DFT results

DFT-r2SCAN gives AuIn2 in contact with 4H-SiC (0001) an areal energy density of the interface of 1.99 J/m2.

DFT-r2SCAN predicts that the GaN–amorphous Ge0.9Y0.1O1.95 interface (remark: a learned potential made the glass) has a mass density of the insulator of 3.813 g/cm³ and an insulator ε∞ of 2.725.